Simulation summary

With MACE-MPA-0 (machine-learned potential), we obtain for a neutral O vacancy (V_O) (next to 2 Nb) in Sr2NbTiO6 (P4/mmm) (30-atom simulation cell, with respect to the elemental phases) a formation energy of 5.86 eV.
Calculations on a neutral Al vacancy (V_Al) (next to 1 Ag, 6 Al, 1 Co and 3 Cu) in CoAgCu2Al6 (P3m1) (30-atom simulation cell, with respect to the elemental phases) with revPBE (remark: doubtful: it includes the strain energy of another functional's geometry) yield a formation energy of 1.25 eV.
Calculations on a neutral Fe vacancy (V_Fe) in filled skutterudite LaFe4P12 (34-atom simulation cell, with respect to the elemental phases) with MACE-MPA-0 (machine-learned potential) yield a formation energy of 3.90 eV.
Calculations on a neutral Sn vacancy (V_Sn) (site 1 of 2) in Cu2Cd3Sn3O8 (C2) (32-atom simulation cell, with respect to the elemental phases) with DFT (PBEsol) yield a formation energy of 1.18 eV.
With SevenNet-l3i5 (machine-learned potential), we obtain for a neutral O vacancy (V_O) (site 1 of 8) in Hf3ZrO8 (P1) (24-atom simulation cell, with respect to the elemental phases) a formation energy of 6.55 eV.
With PET-OMat-S (machine-learned potential), we obtain for a neutral Li vacancy (site 2 of 2) in hexagonal LiO (P63/mmc) (32-atom cell, Li-rich) a formation energy of 3.36 eV.
Calculations on a neutral O vacancy (site 2 of 3) in NbV3O8 (Cmmm) (24-atom cell, from the pure elements) with DFT (r2SCAN) (remark: doubtful) yield a formation energy of 4.35 eV.
Calculations on a neutral Pd vacancy (V_Pd) (5-fold site) in SrPd2As2 (P4/nmm) (30-atom simulation cell, with respect to the elemental phases) with DFT (PBE) yield a formation energy of 1.26 eV.
With DFT (PBEsol), we obtain for a neutral Te vacancy (V_Te) (next to 4 Zn) in CdZn2Te3 (P3m1) (24-atom simulation cell, with respect to the elemental phases) a formation energy of 2.99 eV.
Calculations on a neutral Sb interstitial in InGa2AlSb4 (R3m) (32-atom cell, from the pure elements) with PET-MAD-S 1.6 (machine-learned potential) yield a formation energy of 2.98 eV.
With DFT (PBE), we obtain for a neutral Ta-on-Nb antisite in Hf2TaNbC4 (P2/m) (32-atom cell, from the pure elements) a formation energy of -0.16 eV.
Calculations on a neutral Ga vacancy (site 1 of 2) in gamma-GaSe (R3m) (under +2% of biaxial strain in the (0001) plane, 28-atom cell, Se-rich) with PBE+D3(BJ) yield a formation energy of 1.55 eV.
With DFT (r2SCAN), we obtain for a neutral C interstitial defect (C_i) in yttrium hexaboride (Pm-3m) (Y-rich environment, 28 atoms per supercell) (remark: doubtful: it includes the strain energy of another functional's geometry) a formation energy of 3.69 eV.
With MACE-MPA-0 (machine-learned potential), we obtain for a neutral Ag antisite on the Si site (Ag_Si) in SrAg2Si2 (I4/mmm) (25-atom simulation cell, with respect to the elemental phases) a formation energy of 0.60 eV.
Calculations on a neutral B vacancy (V_B) in calcite-type gallium orthoborate (40-atom simulation cell, with respect to the elemental phases) with DFT (PBEsol) yield a formation energy of 10.62 eV.
Calculations on a neutral Te antisite on the Hg site (Te_Hg) in CdHgSeTe (Pmm2) (32-atom simulation cell, with respect to the elemental phases) with PBEsol+D3(BJ) (remark: doubtful: it includes the strain energy of another functional's geometry) yield a formation energy of 1.78 eV.
Calculations on a neutral Be vacancy (site 3 of 3) in Be10HfZr (P6/mmm) (36-atom cell, from the pure elements) with DFT (r2SCAN) yield a formation energy of 2.69 eV.
With WC, we obtain for a neutral As vacancy (V_As) (site 1 of 3) in Ga2SbAs (P3m1) (36-atom simulation cell, with respect to the elemental phases) (remark: doubtful: it includes the strain energy of another functional's geometry) a formation energy of 3.04 eV.
Calculations on a neutral N vacancy (V_N) (next to 2 Ti and 4 Zr) in ZrTiN2 (P4/mmm) (32-atom simulation cell, with respect to the elemental phases) with DFT (PBE) (remark: doubtful: it includes the strain energy of another functional's geometry) yield a formation energy of 3.10 eV.
Calculations on a neutral Au antisite on the Li site (Au_Li) (next to 3 As, 4 Au, 3 Ga and 4 Li) in Li4Au2GaAs (R3m) (32-atom simulation cell, with respect to the elemental phases) with DFT (PBE) (remark: doubtful: it includes the strain energy of another functional's geometry) yield a formation energy of 0.95 eV.
Calculations on a neutral Zn vacancy (V_Zn) in CdZnSSe (R3m) (28-atom simulation cell, with respect to the elemental phases) with revPBE (remark: doubtful: it includes the strain energy of another functional's geometry) yield a formation energy of 3.39 eV.
With PBE+D3(BJ), we obtain for a neutral Se vacancy (V_Se) (next to 1 Ge and 2 Sn) in Sn2GeSe6 (C2/m) (27-atom simulation cell, with respect to the elemental phases) a formation energy of 0.99 eV.
Calculations on a neutral Si antisite on the Ge site (Si_Ge) in Sn2GeSi5 (R3m) (32-atom simulation cell, with respect to the elemental phases) with MACE-MPA-0 (machine-learned potential) yield a formation energy of 0.04 eV.
Calculations on a neutral K vacancy (V_K) in tetragonal perovskite potassium metaniobate (30-atom simulation cell, with respect to the elemental phases) with r2SCAN+D3(BJ) (remark: doubtful: it includes the strain energy of another functional's geometry) yield a formation energy of 5.34 eV.